formula & system & method & result \\
\hline
transition state of the gas-phase reaction CoCp2 + SiCl(OSiH3)3 → CoCpCl + Si(OSiH3)3(cyclo[CHCHCHCHCH]) & quartet path; second reactant: a molecular model of a chloride; surface modeled: silica & ωB97X-D3(BJ) & length of the forming Si–C bond 2.36 Å; MBO(Si···C) for the bond being formed 0.44 \\
post-reaction complex for the gas-phase ligand metathesis Co(CH2CHCH2)(CO)3 + SiCl4 → CoCl(CO)3 + SiCl3CH2CHCH2 & spin singlet & ωB97X-V & d(Si–C) for the bond formed by the reaction 1.86 Å; bond order (Mayer) of the Si–C bond formed on going from reactants to products 1.11 \\
intermediate in the aqueous cleavage of the Si-C bond of Si(OH)2F-CH3 (a cluster model of a low-k organosilicate) by F⁻ with NH4⁺ & 3 further explicit waters, etchant at 1 mol/L, its parts already together, associative path; at this point: adduct & B3LYP-D4/C-PCM & Si–C(leaving group) distance 1.870 Å \\